First-principles data

crystal, space group, theory, remark, result
orthorhombic MoFeP, #62, DFT-r2SCAN, -, calculated band gap Eg 0.00 eV
Ga0.5625Al0.4375N/GaN interface on GaN(10−10), -, HSE06 + spin-orbit coupling, this method failed a lab check: barrier for holes, valence band offset (Ga0.5625Al0.4375N relative to GaN) -0.261 eV
"cubic GeTe (110)/t-HfO2 (001) interface, fit 2", -, r2SCAN+rVV10 with HSE06 band edges, -, valence band offset (GeTe relative to HfO2) 4.47 eV; conduction band offset (GeTe relative to HfO2) -1.55 eV
monoclinic ScNbO4 (010)/rhombohedral KLaTe2 (10-14) interface, -, r2SCAN+rVV10 with HSE06 band edges, -, valence band offset (ScNbO4 relative to KLaTe2) -3.28 eV; conduction band offset (ScNbO4 relative to KLaTe2) -0.101 eV